Computed values

formula & system & theory & remark & quadrupole coupling C_Q of ¹⁷O [MHz] \\
\hline
amorphous indium gallium zinc oxide with an atomic ratio of In:Ga:Zn = 3:2:1 & O atom (bonded to 1 In, 1 Ga and 2 Zn; 3.32 Å from the defect) at interstitial H (charge -1; as H on metal; nearest metals In at 1.8 Å, Ga at 2.5 Å, Zn at 2.7 Å, In at 3.0 Å and Ga at 3.1 Å) & LAK on r2SCAN geometries & such values missed their lab check; a learned potential made the glass; usually not the lowest form at this charge & 2.73 \\